Fe2TiGa (I4/mmm) was studied in r2SCAN meta-GGA, where its maximum on-site magnetic moment equals 2.56 μ_B, its saturation magnetization equals 0.82 T and its Fermi-level spin polarization magnitude equals 32 %.

Within r2SCAN meta-GGA, PdInF5 (C2) is found to have a maximum on-site magnetic moment of 1.39 μ_B, a saturation magnetization of 0.00 T and an energy gain of the FM state over the most stable alternative spin configuration of -85 meV per magnetic atom.

Within r2SCAN meta-GGA, CrSnS2 (P2/c) is found to have a maximum on-site magnetic moment of 2.62 μ_B, a saturation magnetization of 0.00 T, a Fermi-level spin polarization magnitude of 0.00 % and an energy gain of the FM state over the most stable alternative spin configuration of -7 meV per magnetic atom.

TiTcO4 (Cmmm) was studied in r2SCAN meta-GGA, where its maximum on-site magnetic moment equals 1.61 μ_B, its saturation magnetization equals 0.00 T and its energy gain of the FM state over the most stable alternative spin configuration equals -97 meV per magnetic atom.